Computed values

According to ωB97X-D3(BJ), the homogeneous gas-phase protolytic reaction between B(CH3)3 and CH3OH producing B(CH3)2(OCH3) and CH4 has a length of the first reactant's boron–carbon bond undergoing reaction of 1.58 Å, a B-C Mayer BO (reacting bond, reactant 1) of 1.19, an atomic charge of B in the first reactant from Hirshfeld population analysis of 0.20 e, a length of the reacting H–O bond in the second reactant of 0.96 Å and a Mayer bond index for the H-O bond that reacts in the second reactant of 0.98.